Simulation summary

Formula	Symmetry	Case	Theory	Result
rhombohedral Ga4InPAs4	R3m	at 4 gigapascals	HSE06	calculated lowest direct bandgap 1.225 eV
hexagonal Ta-Co-Pd compound TaCoPd6	P-6m2	-	HSE06	net magnetization 0.31 μB per atom
Al2GeSe	I-42d	at 4 GPa	PBEsol	G_H 30.43 GPa; Young's modulus (Voigt–Reuss–Hill average) 80.67 GPa; elastic stiffness coefficient c11 100.6 GPa; elastic stiffness coefficient c12 67.03 GPa; elastic stiffness coefficient c13 62.84 GPa
orthorhombic Pt-Ni-Cu compound Pt2NiCu9	Cmmm	biaxial ε_∥ = +1.5%, (001) plane	PET-OMat-S (machine-learned potential)	strain energy per atom 2.229 meV atom⁻¹; average in-plane stress (σ_xx + σ_yy)/2 (tensile > 0) 1.785 GPa
monoclinic PtFeP2 (platinum iron phosphide)	P21/m	keeping the RuFeP2 lattice	r²SCAN	density of states N(E) averaged over approximately E_F ± 0.2 eV 0.500 states/eV per atom
tetragonal Au2Rh2Ba4CN	I4/mmm	-	r²SCAN	formation enthalpy -0.57 eV atom⁻¹
tetragonal Ru4IrCoSi2 (ruthenium iridium cobalt silicide)	P-4m2	-	PBEsol	lowest zone-center optical phonon frequency (negative if imaginary) -102.7 cm⁻¹
TiCoNiZn	F-43m	-	HSEsol	calculated band-gap energy 0.00 eV